Calculated properties

- α-cristobalite SiO2(101) surface with 4.9 single silanol groups per nm², band of the rock of CH3 bonded to Si (mixed with the antisymmetric Si-C stretch of CH3 bonded to Si; the 3rd highest in wavenumber of 3 such; 2 modes per cell) at the reacting site before the step O-SiMe3* + MoO2Cl2 → O-MoO2Cl* + SiMe3Cl (earlier: SiMe3(NMe2) binds at O-H and loses NMe2 as HNMe2), cell area 1.6 nm²: r2SCAN+rVV10 (remark: not checked against measurements; less sure, as it couples to atoms that were held) surface-normal component of the infrared intensity per cell 0.1 km/mol